compound, symmetry, case, functional, remark, result
Y8GeAs4S3, R-3m, "neutral interstitial B atom, 32-atom cell, from the pure elements", hybrid DFT (HSE06), doubtful: it includes the strain energy of another functional's geometry, defect formation energy 2.71 eV
SrCuMnGe2, I-4m2, "(100) surface plane, 6.3 Å film", hybrid DFT (HSE06), -, work function 3.63 eV
IrCo, R-3m, -, DFT (r2SCAN), -, lattice constant a 2.653 Å; lattice constant c 25.16 Å; density 16.32 g/cm³; mean distance to the nearest neighbour 2.523 Å; shortest distance between two atoms 2.441 Å
Si6C, R3m, "S substituting for C (site 1 of 2), 1 in 8", HISS, -, density of states within about 0.4 eV of the Fermi level 0.011 states/eV per atom
Ta4W5, I4/mmm, "(101) surface plane, 9.1 Å film", DFT (PBEsol), -, density of states within about 0.2 eV of the Fermi level 0.821 states/eV per atom
CrAl, P4/nmm, "(001) surface, 11.6 Å film", DFT (LDA), doubtful: it includes the strain energy of another functional's geometry, surface energy 1.42 J/m²
Bi2Te3 (bismuth telluride), -, sheet, hybrid DFT (HSE06), -, ionization potential 5.63 eV
FeIrB, -, "(100) film, about 8 Å thick (on the ordered crystal's own axes), with Co for the outermost Fe", DFT (r2SCAN), -, net moment 0.90 μB per atom